Simulation summary

[r2SCAN+rVV10] Pb₃SbTe₂ (I4/mmm, tetragonal): magnetic moment per atom = 0.00 μB/atom
[r2SCAN+rVV10] CsMo₂O₆ (R3m, rhombohedral) (remark: the magnetic order is undecided): magnetic moment per atom = 0.00 μB/atom
[r²SCAN] Ge₃Te₄S₂ (Fdd2, orthorhombic): magnetic moment per atom = 0.00 μB/atom
[GGA-PBEsol] Cs₂Co₂PtTe₆ (P2₁/c, monoclinic): magnetic moment per atom = 0.00 μB/atom
[r2SCAN+rVV10] Li2MgSnSe4 (I-4m2): magnetic moment per atom = 0.00 μB/atom
[r2SCAN+rVV10] Co₂GaRh₃S₈ (R3̄m, rhombohedral): magnetic moment per atom = 0.00 μB/atom
[r2SCAN+rVV10] InGaSe₃ (P3m1, trigonal): magnetic moment per atom = 0.00 μB/atom
[r2SCAN+rVV10] Rb2Sn5As6 (I-43m): magnetic moment per atom = 0.00 μB/atom
[r²SCAN] Mg₆Pd₃Sn (C2/c, monoclinic): magnetic moment per atom = 0.00 μB/atom
[r2SCAN+U] Na₆NiO₄ (Cc, monoclinic) (remark: the magnetic order is undecided): magnetic moment per atom = 0.18 μB/atom
[r²SCAN] SrNi₂Si (R3̄m, rhombohedral): magnetic moment per atom = 0.00 μB/atom
[rev-vdW-DF2] TaCOF₇ (Cm, monoclinic): magnetic moment per atom = 0.00 μB/atom
[r2SCAN+rVV10] mercuric bromide (HgBr₂) (R3̄m, rhombohedral): magnetic moment per atom = 0.00 μB/atom
[r²SCAN] Ca2MgZn (Fm-3m): magnetic moment per atom = 0.00 μB/atom
[r²SCAN] cesium aluminate (CsAlO₂) (Fd3̄m, cubic): magnetic moment per atom = 0.00 μB/atom
[GGA-PBEsol] β-Ta₃Ge: magnetic moment per atom = 0.00 μB/atom